Simulation summary

Q: What does MACE-MPA-0 (machine-learned potential) give for NiRu6Al [P4/mmm] (remark: without LO-TO splitting)?
A: The highest zone-center phonon is 259 cm⁻¹.

Task: estimate the r2SCAN result for Yb2O2Te [P-3m1, no. 164] (pressure: 3 GPa).
Answer: elastic constant C13 80.18 GPa, elastic constant C33 240.1 GPa, elastic constant C44 85.19 GPa, Poisson's ratio (Hill average) 0.260, longitudinal speed of sound in a polycrystal 4.835 km/s and transverse speed of sound in a polycrystal 2.755 km/s

Q: What does HSE06 give for Pb2Zn2S3Te [Amm2, no. 38] (pressure: 3 GPa)?
A: The lattice constant a is 4.041 Å, the lattice constant b is 8.958 Å, the lattice constant c is 11.65 Å, the density is 6.054 g/cm³, the mean distance to the nearest neighbour is 2.509 Å and the shortest distance from Pb to its first shell of neighbours is 2.759 Å.

Task: estimate the r2SCAN result for SrMnZnP [P4/nmm, no. 129].
Answer: density of states within about 0.2 eV of the Fermi level 0.561 states/eV per atom, spin polarisation near the Fermi level -22.91 % and largest spin moment on one atom 2.206 μB

Q: What does SCAN+rVV10 give for MgTiSi2O7 [C2, no. 5]?
A: The volume is 10.6 Å³ per atom.

Task: estimate the PBEsol result for BaMgZnBi2 [Cmc21].
Answer: formation energy -0.47 eV per atom

Q: What does DD-r2SCANH give for NaGaO2 [R-3m]?
A: The computed band gap is 3.59 eV.

Q: What does r2SCAN give for ScPt5Sb [P4/mmm] (+3.6% uniaxial strain along [100])?
A: The density of states within about 0.2 eV of the Fermi level is 0.146 states/eV per atom, the energy relative to the unstrained cell is 10.84 meV/atom and the uniaxial stress, positive in tension is 5.757 GPa.

Task: estimate the HSE06 result for K2MoOCl5 [I4mm].
Answer: computed band gap 2.62 eV

Task: estimate the HLE17 result for CsRhS2 [R-3m].
Answer: electron effective mass 0.53 electron masses

Q: What does HSE06+D3 give for C8H4As2 [P2_1/c, no. 14] (pressure: 2 GPa)?
A: The lattice constant a is 3.997 Å, the lattice constant b is 8.034 Å, the lattice constant c is 11.65 Å, the density is 2.282 g/cm³, the mean distance to the nearest neighbour is 1.255 Å and the shortest distance from H to its first shell of neighbours is 1.081 Å.

Q: What does MS-PBEl give for Zr2TiCo3Cu6 [Cmcm, no. 63]?
A: The computed band gap is 0.00 eV.

Q: What does rev-vdW-DF2 give for AgAuNiBi [P3m1, no. 156]?
A: The volume is 19.4 Å³ per atom.

Q: What does MACE-MPA-0 (machine-learned potential) give for CdPtAu6 [I4/mmm]?
A: The bulk modulus is 133 GPa.

Task: estimate the r2SCAN result for Cd3GeS3Te [Amm2, no. 38] ((001) in-plane biaxial strain of -1.5%).
Answer: hole mass (harmonic mean over directions) 0.604 m_e, energy relative to the unstrained cell 1.812 meV/atom and mean in-plane stress, positive in tension -0.729 GPa

Q: What does PBEsol give for RuCo5 [P-62m, no. 189]?
A: The formation energy is 0.09 eV per atom.